Calculated properties

Crystal & Space group & Case & Functional & Net spin moment of the cell [μB] & Largest spin moment on one atom [μB] \\
\hline
tetragonal YVO4 & I41/amd, no. 141 & neutral vanadium vacancy (Vac_V), periodic cell with 36 atoms & DFT (PBEsol) & 1 & 0.291 \\